O at the coincidence interface of Ru(0001) with β-Si3N4(0001), one solute atom per 1.58 nm², matched at 25:3 surface cells, rotated by 30°, Si3N4 strained by 2.6% and 2.6% by r2SCAN meta-GGA (remark: not checked against measurements; an idealized interface, with no sites tried inside the Si3N4; the fracture surfaces are metastable; includes a transfer of charge that parted faces wouldn't have) → free surface segregation energy, bulk Ru interstitial site → Si₃N₄ fracture surface (negative when surface-bound) -2.25 eV